the Hf–InGaP$_{2}$(110) interface was studied in r2SCAN with HSE06 band edges (remark: this method failed a lab check: a barrier's change between two contacts on one III–V crystal; this method failed a lab check: a barrier's change between two nitrides or other such compounds on Si or Ge), where its electron Schottky barrier equals 0.83 eV and its hole Schottky barrier equals 0.90 eV.

Within r2SCAN with HSE06 band edges, the Ni$_{3}$Si–BeTe(110) interface (remark: this method failed its lab check) is found to have an electron Schottky barrier of 1.54 eV and a hole Schottky barrier of 0.86 eV.

Within r2SCAN+rVV10 with HSE06 band edges, hexagonal NbN(10$\bar{1}$0) on a rhombohedral RbErO$_{2}$(0001) substrate (remark: this method failed a lab check: a barrier's change between two metals on one substrate; 4f levels left out) is found to have an electron Schottky barrier of 4.37 eV and a hole Schottky barrier of 0.72 eV.

the Nb$_{3}$Sb–Si(001) interface was studied in r2SCAN with HSE06 band edges (remark: this method failed its lab check), where its electron Schottky barrier equals 0.40 eV and its hole Schottky barrier equals 0.71 eV.

the ScB$_{12}$–3C-SiC(110) interface was studied in r2SCAN with HSE06 band edges (remark: this method failed its lab check), where its electron Schottky barrier equals 0.76 eV and its hole Schottky barrier equals 1.46 eV.

the MoIr$_{3}$–In$_{2}$AsP(110) interface was studied in r2SCAN with HSE06 band edges (remark: this method failed its lab check), where its electron Schottky barrier equals -0.34 eV and its hole Schottky barrier equals 1.09 eV.

Within r2SCAN with HSE06 band edges, the VZn$_{3}$–F-terminated diamond(001) interface (remark: this method failed its lab check) is found to have an electron Schottky barrier of 1.21 eV and a hole Schottky barrier of 4.09 eV.

Within r2SCAN+rVV10 with HSE06 band edges, body-centered cubic Mo(111) on an orthorhombic YCuS$_{2}$(001) substrate (remark: this method failed a lab check: a barrier's change between two metals on one substrate) is found to have an electron Schottky barrier of 0.97 eV and a hole Schottky barrier of 1.68 eV.

a-B$_{0.6}$Sc$_{0.4}$O$_{1.5}$ on single-layer WSe$_{2}$ was studied in r2SCAN with hybrid band edges (remark: a learned potential made the glass; this method failed its lab check), where its conduction band offset (insulator minus the semiconductor) equals 2.166 eV and its valence band offset (barrier for holes from the semiconductor into the insulator) equals 3.831 eV.

Within HSE06, P in place of Si at the interface of HfSi2(010) on Si(001) (1.69×10¹⁴ per cm²) (remark: an idealized interface; the same calculation in r2SCAN failed its lab check) is found to have a barrier height for electrons (Φ$_{B}$,n) of 0.21 eV and a p-type SBH of 0.95 eV.

Within r2SCAN+rVV10 with HSE06 band edges, hexagonal YSi$_{2}$(10$\bar{1}$1) on a trigonal Ge$_{2}$Sb$_{2}$Te$_{5}$(0001) substrate (remark: this method failed a lab check: a barrier's change between two metals on one substrate) is found to have an electron Schottky barrier of -0.11 eV and a hole Schottky barrier of 0.44 eV.

Within r2SCAN with HSE06 band edges, the ScNi$_{2}$–ZnO(10$\bar{1}$0) interface (remark: this method failed its lab check) is found to have an electron Schottky barrier of -0.16 eV and a hole Schottky barrier of 2.66 eV.